Computed values

We ran DFT-HSE06 on Cu3SnP7 in P21/m and found that its lattice thermal conductivity along a at 300 K by the Boltzmann equation in HSE06 is 2.99 W/(m K), its lattice thermal conductivity along b at 300 K by the Boltzmann equation in HSE06 is 2.88 W/(m K), its lattice thermal conductivity along c at 300 K by the Boltzmann equation in HSE06 is 3.09 W/(m K), its free path beyond which half of the heat is carried at 300 K by the Boltzmann equation in HSE06 is 48.7 nm, its mean lattice thermal conductivity with one isotope of each element at 300 K by the Boltzmann equation in HSE06 is 3.17 W/(m K) and its share of the heat-carrying phonons' scattering that is by four-phonon collisions at 300 K by the Boltzmann equation in HSE06 is 10.1 %.

When MnOs in Pmma is calculated with r2SCAN+DMFT at 600 K with a fixed double counting, the resistivity's change with a tenth of the assumed scattering rate is 70 %.